DFT results

formula, space group, method, result, measured
monoclinic Al(OH)F2·H2O, C2/m, r2SCAN+rVV10, density 2.40 g/cm³; energy above competing phases 17 meV/atom; cohesive energy 4.54 eV/atom, -
orthorhombic Ba1 Li2 O2, Pnma, r²SCAN, density 4.86 g/cm³; energy above competing phases 83 meV/atom; cohesive energy 4.39 eV/atom, -
rhombohedral Al4 C4 Zr1, R3m, r²SCAN, density 3.86 g/cm³; energy above competing phases 101 meV/atom; cohesive energy 5.92 eV/atom; states at Fermi level 0.26 per eV per atom, -
tetragonal In6 Pt3 Rh2, P4/mmm, GGA-PBE, density 11.78 g/cm³; energy above competing phases 56 meV/atom; cohesive energy 4.21 eV/atom; states at Fermi level 0.57 per eV per atom, -
cubic Na3Sb, -, r²SCAN, density 3.05 g/cm³; energy above competing phases 23 meV/atom; cohesive energy 2.00 eV/atom, "Na3Sb (hexagonal, P63/mmc): density 2.67 g/cm³ (calculated density)"
triclinic RbHSO4·H2O, P1, rev-vdW-DF2, density 2.63 g/cm³; energy above competing phases 12 meV/atom, -
Rb2NiAs2, Cmcm, r²SCAN, density 4.34 g/cm³; energy above competing phases -40 meV/atom; cohesive energy 2.90 eV/atom, -
tetragonal Al2 B1 Fe2 La1, P4/mmm, GGA-PBE, density 5.72 g/cm³; energy above competing phases 10 meV/atom; cohesive energy 4.92 eV/atom; states at Fermi level 0.51 per eV per atom, -
monoclinic Cu1 N2 O6, C2/c, r2SCAN+rVV10, density 2.50 g/cm³; energy above competing phases 41 meV/atom; cohesive energy 3.80 eV/atom, -
monoclinic Bi2 Fe1 Mn1 O6, Pc, r2SCAN+U+rVV10, density 8.36 g/cm³; energy above competing phases 28 meV/atom, -
trigonal Hf1 S4 Se2 Zr2, P-3m1, r2SCAN+rVV10, density 5.06 g/cm³; energy above competing phases 13 meV/atom; cohesive energy 5.75 eV/atom, -
GeSi7, I-42m, GGA-PBE, density 2.69 g/cm³; energy above competing phases 7 meV/atom; cohesive energy 4.45 eV/atom, -
monoclinic Ir4 Rb3 Te8, P2/m, r²SCAN, density 7.28 g/cm³; energy above competing phases 30 meV/atom; cohesive energy 3.85 eV/atom; states at Fermi level 0.35 per eV per atom, -
Cs2Ba2BiI3, R-3m, r²SCAN, density 4.48 g/cm³; energy above competing phases 9 meV/atom; cohesive energy 3.11 eV/atom, -
orthorhombic As1 Fe1 O4, C2221, r2SCAN+U, density 3.35 g/cm³; energy above competing phases 40 meV/atom, "As1 Fe1 O4 (monoclinic, P21/c): density 4.32 g/cm³ (single crystal, specific gravity)"
tetragonal Al2 Ni1 Si1 Y1, I4/mmm, GGA-PBE, density 4.58 g/cm³; energy above competing phases 83 meV/atom; cohesive energy 4.67 eV/atom; states at Fermi level 0.58 per eV per atom, -
orthorhombic Ir1 W1, Pnma, GGA-PBE, density 20.56 g/cm³; energy above competing phases 77 meV/atom; cohesive energy 8.09 eV/atom; states at Fermi level 0.59 per eV per atom, -
HgAuSI, P21/m, r2SCAN+D4, density 7.72 g/cm³, -
tetragonal Ag1 Mn1 Te2, I-42d, GGA-PBE, density 5.63 g/cm³; energy above competing phases 88 meV/atom; cohesive energy 2.88 eV/atom; states at Fermi level 0.43 per eV per atom, -
tetragonal La1 Si4 Y1, I-4m2, r²SCAN, density 4.58 g/cm³; energy above competing phases 45 meV/atom; cohesive energy 5.08 eV/atom; states at Fermi level 0.46 per eV per atom, -
L12 VIr3, -, GGA-PBE, density 18.49 g/cm³; energy above competing phases 21 meV/atom; cohesive energy 7.34 eV/atom; states at Fermi level 0.52 per eV per atom, -
trigonal Bi1 K1 O5 Si1, P321, r²SCAN, density 5.32 g/cm³; energy above competing phases 93 meV/atom; cohesive energy 4.62 eV/atom, -
RuPS, P21/c, r²SCAN, density 5.97 g/cm³; energy above competing phases -80 meV/atom; cohesive energy 4.99 eV/atom, "density 6.04 g/cm³ (arsenopyrite type, 298 K, X-ray density)"
MgHf2Hg3, P4/mmm, r²SCAN, density 13.33 g/cm³; energy above competing phases 34 meV/atom; cohesive energy 2.76 eV/atom; states at Fermi level 0.65 per eV per atom, -
hexagonal F1 Hg1 I1, P-6m2, HSE, density 6.92 g/cm³; energy above competing phases 253 meV/atom, -
cubic Cs1 F6 Mn2, Fd-3m, GGA-PBE, density 3.85 g/cm³; energy above competing phases -36 meV/atom; cohesive energy 4.29 eV/atom; states at Fermi level 0.20 per eV per atom, -
orthorhombic Cd1 Hg1 Te2, Pbam, r2SCAN+rVV10, density 6.95 g/cm³; energy above competing phases 32 meV/atom; cohesive energy 2.08 eV/atom, -
monoclinic Cr2 Cs9 H5 P4, C2/m, r2SCAN+rVV10, density 3.70 g/cm³; cohesive energy 2.39 eV/atom, -
orthorhombic Fe1 I1 S1, I212121, r²SCAN, density 3.73 g/cm³; cohesive energy 3.32 eV/atom, -
LuCoI4F, P-42c, r2SCAN+U, density 4.59 g/cm³; energy above competing phases 40 meV/atom, -
tetragonal Eu1 Li2 Te2, I4/mmm, GGA-PBE, density 5.33 g/cm³; energy above competing phases 116 meV/atom; cohesive energy 3.19 eV/atom, -
monoclinic Bi1 F5, C2/c, r2SCAN+D4, density 5.73 g/cm³; energy above competing phases 6 meV/atom, Bi1 F5 (I4/m): density 5.55 g/cm³ (298 K)